First-principles data

[r2SCAN shifted to the HSE06 gap] ThCr2Si2-type RbCo2Se2: refractive index at long wavelengths = 2.84, electronic permittivity = 8.15, refractive index at 589 nm = 3.64, birefringence at long wavelengths = 0.686, birefringence at 589 nm = 2.011, onset of direct absorption at 1 per μm = 1.42 eV
[r2SCAN+U shifted to the HSE06 gap] SrGeMoO5 [#15]: refractive index at long wavelengths = 2.40, refractive index at 589 nm = 1.57, direct absorption at 589 nm = 9.6 per μm, efficiency of an ideal solar cell 0.5 μm thick by direct absorption = 30.7 %
[r2SCAN+rVV10 shifted to the HSE06 gap] Rb6I5 [C2/m]: refractive index at long wavelengths = 1.97, electronic permittivity = 3.88, refractive index at 589 nm = 1.27, birefringence at long wavelengths = 0.038, birefringence at 589 nm = 0.161, onset of direct absorption at 1 per μm = 0.82 eV
[r2SCAN shifted to the HSE06 gap] Ca5TaN4F2 [#38]: refractive index at long wavelengths = 2.39, electronic permittivity = 5.72, refractive index at 589 nm = 1.76, birefringence at long wavelengths = 0.309, birefringence at 589 nm = 1.358, onset of direct absorption at 1 per μm = 1.23 eV
[r2SCAN+rVV10 shifted to the HSE06 gap] PaOBr [#10]: refractive index at long wavelengths = 3.49, electronic permittivity = 12.2, refractive index at 589 nm = 2.76, birefringence at long wavelengths = 0.640, birefringence at 589 nm = 2.319, onset of direct absorption at 1 per μm = 1.06 eV
[r2SCAN+rVV10 shifted to the HSE06 gap] Ca5P3 [#140]: refractive index at long wavelengths = 3.04, electronic permittivity = 9.24, refractive index at 589 nm = 3.38, birefringence at long wavelengths = 0.062, birefringence at 589 nm = 0.158, onset of direct absorption at 1 per μm = 1.23 eV
[r2SCAN+U shifted to the HSE06 gap] SmVO3 [#14]: refractive index at long wavelengths = 2.19, electronic permittivity = 4.80, refractive index at 589 nm = 2.28, birefringence at long wavelengths = 0.141, birefringence at 589 nm = 0.253, Abbe number = 11
[r2SCAN+U+rVV10 shifted to the HSE06 gap] MnBr2Cl2 [C2/c]: refractive index at long wavelengths = 4.00, refractive index at 589 nm = 1.58
[r2SCAN+rVV10 shifted to the HSE06 gap] CsAuPaS3 [Cmcm]: refractive index at long wavelengths = 2.29, electronic permittivity = 5.24, refractive index at 589 nm = 2.40, birefringence at long wavelengths = 0.235, birefringence at 589 nm = 0.313, onset of direct absorption at 1 per μm = 2.48 eV
[r2SCAN shifted to the HSE06 gap] Li4Am(BO3)2 [#136]: refractive index at long wavelengths = 2.87, refractive index at 589 nm = 1.37
[r2SCAN+U shifted to the HSE06 gap] Na3Co2PdO6 [#5]: refractive index at long wavelengths = 2.31, electronic permittivity = 5.38, refractive index at 589 nm = 2.54, birefringence at long wavelengths = 0.331, birefringence at 589 nm = 0.476, onset of direct absorption at 1 per μm = 2.55 eV
[r2SCAN+rVV10 shifted to the HSE06 gap] K4Ce3DyS8 [#166]: refractive index at long wavelengths = 2.01, electronic permittivity = 4.05, refractive index at 589 nm = 2.07, birefringence at long wavelengths = 0.104, birefringence at 589 nm = 0.124, Abbe number = 21
[r2SCAN+U shifted to the HSE06 gap] Li2FeBr4 [#65]: refractive index at long wavelengths = 1.89, electronic permittivity = 3.56, refractive index at 589 nm = 1.93, birefringence at long wavelengths = 0.034, birefringence at 589 nm = 0.041, Abbe number = 28
[r2SCAN+rVV10 shifted to the HSE06 gap] C16H20Fe4MoN4O20 [#121]: refractive index at long wavelengths = 3.06, electronic permittivity = 10.2, refractive index at 589 nm = 1.74, birefringence at long wavelengths = 2.206, birefringence at 589 nm = 0.372, onset of direct absorption at 1 per μm = 0.44 eV
[r2SCAN+U shifted to the HSE06 gap] Ag2NiCoF7 [Imma]: refractive index at long wavelengths = 1.86, electronic permittivity = 3.48, refractive index at 589 nm = 2.03, birefringence at long wavelengths = 0.335, birefringence at 589 nm = 0.925, onset of direct absorption at 1 per μm = 1.98 eV
[r2SCAN+U shifted to the HSE06 gap] BaNdFe2O5 [#123]: refractive index at long wavelengths = 2.58, electronic permittivity = 6.87, refractive index at 589 nm = 1.85, birefringence at long wavelengths = 0.960, birefringence at 589 nm = 1.628, onset of direct absorption at 1 per μm = 1.62 eV
[r2SCAN+rVV10 shifted to the HSE06 gap] NaAuPaTe3 [#11]: refractive index at long wavelengths = 3.09, refractive index at 589 nm = 3.58, birefringence at long wavelengths = 0.210, birefringence at 589 nm = 0.185, onset of direct absorption at 1 per μm = 0.93 eV
[r2SCAN+U+rVV10 shifted to the HSE06 gap] Mn(SO4)2 [#2]: refractive index at long wavelengths = 2.09, electronic permittivity = 4.38, refractive index at 589 nm = 2.30, birefringence at long wavelengths = 0.266, birefringence at 589 nm = 0.476, onset of direct absorption at 1 per μm = 2.72 eV
[r2SCAN shifted to the HSE06 gap] Ag3Bi3NpS8 [#166]: refractive index at long wavelengths = 3.25, electronic permittivity = 10.6, refractive index at 589 nm = 3.77, birefringence at long wavelengths = 0.272, birefringence at 589 nm = 0.420, onset of direct absorption at 1 per μm = 2.20 eV
[r2SCAN+U+rVV10 shifted to the HSE06 gap] FeI2 [#12]: refractive index at long wavelengths = 2.24, electronic permittivity = 5.02, refractive index at 589 nm = 2.35, birefringence at long wavelengths = 0.138, birefringence at 589 nm = 0.183, Abbe number = 14
[r2SCAN+U shifted to the HSE06 gap] NaCo2F6 [#12]: refractive index at long wavelengths = 2.46
[r2SCAN+U shifted to the HSE06 gap] Cu3TiO4 [#12]: refractive index at long wavelengths = 2.47, electronic permittivity = 6.11, refractive index at 589 nm = 2.80, birefringence at long wavelengths = 0.276, birefringence at 589 nm = 0.426, onset of direct absorption at 1 per μm = 2.33 eV
[r2SCAN shifted to the HSE06 gap] Na3ZrV2S6 [#12]: refractive index at long wavelengths = 2.72, refractive index at 589 nm = 2.63, birefringence at long wavelengths = 0.828, birefringence at 589 nm = 0.651, onset of direct absorption at 1 per μm = 1.27 eV
[r2SCAN shifted to the HSE06 gap] CaAg6F12 [P-1]: refractive index at long wavelengths = 2.16, electronic permittivity = 4.76, refractive index at 589 nm = 1.40, birefringence at long wavelengths = 0.690, birefringence at 589 nm = 0.351, onset of direct absorption at 1 per μm = 1.62 eV
[r2SCAN shifted to the HSE06 gap] Ba5NbN4F2 [Amm2]: refractive index at long wavelengths = 2.53, electronic permittivity = 6.40, refractive index at 589 nm = 2.22, birefringence at long wavelengths = 0.144, birefringence at 589 nm = 0.384, onset of direct absorption at 1 per μm = 1.17 eV
[r2SCAN+rVV10 shifted to the HSE06 gap] CeEuAgTe2Se [#63]: refractive index at long wavelengths = 2.83, electronic permittivity = 7.99, refractive index at 589 nm = 2.66, birefringence at long wavelengths = 0.136, birefringence at 589 nm = 0.006, onset of direct absorption at 1 per μm = 1.57 eV
[r2SCAN+rVV10 shifted to the HSE06 gap] Ag3(CO3)2 [P-1]: refractive index at long wavelengths = 2.77, electronic permittivity = 8.76, refractive index at 589 nm = 1.58, birefringence at long wavelengths = 2.406, birefringence at 589 nm = 1.569, onset of direct absorption at 1 per μm = 1.12 eV
[r2SCAN+U shifted to the HSE06 gap] NASICON-type Na4Fe2(PO4)3: refractive index at long wavelengths = 2.53
[r2SCAN shifted to the HSE06 gap] Tl2NpW3O12 [#166]: refractive index at long wavelengths = 2.22, electronic permittivity = 4.92, refractive index at 589 nm = 2.34, birefringence at long wavelengths = 0.091, birefringence at 589 nm = 0.141, onset of direct absorption at 1 per μm = 2.59 eV
[r2SCAN+rVV10 shifted to the HSE06 gap] CeBr2 [#160]: refractive index at long wavelengths = 2.35, electronic permittivity = 5.56, refractive index at 589 nm = 2.28, birefringence at long wavelengths = 0.531, birefringence at 589 nm = 0.482, onset of direct absorption at 1 per μm = 1.50 eV
[r2SCAN+rVV10 shifted to the HSE06 gap] K2Cr2UTe6 [#12]: refractive index at long wavelengths = 2.76, electronic permittivity = 7.66, refractive index at 589 nm = 3.15, birefringence at long wavelengths = 0.489, birefringence at 589 nm = 0.762, onset of direct absorption at 1 per μm = 1.37 eV
[r2SCAN shifted to the HSE06 gap] Ta(PO4)2 [#62]: refractive index at long wavelengths = 2.27, refractive index at 589 nm = 1.27